NiSe4 (#14); r2SCAN+rVV10; nickel 3d occupation number per atom: 8.6; occupied Ni 3d band center relative to the Fermi level: -2.59 eV; selenium 4p occupation number per atom: 4.2; occupied Se 4p band center relative to the Fermi level: -3.44 eV
C19H12N2O2S (#2); r2SCAN+rVV10; nitrogen 2p occupation number per atom: 2.7; nitrogen 2p band centre (filled states only, valence band top at zero): -5.57 eV; sulfur 3p occupation number per atom: 3.5; sulfur 3p band centre (filled states only, valence band top at zero): -3.77 eV
CsAsS2 (#15); r2SCAN+rVV10; cesium 5p occupation number per atom: 6.0; cesium 5p band centre (filled states only, valence band top at zero): -7.95 eV; arsenic 4s occupation number per atom: 1.8; arsenic 4s band centre (filled states only, valence band top at zero): -10.11 eV; arsenic 4p occupation number per atom: 2.8; sulfur 3p occupation number per atom: 4.7
Sc8RuGa2 (#12); r2SCAN meta-GGA; gallium 4p occupation number per atom: 2.9; occupied Ga 4p band center relative to the Fermi level: -2.09 eV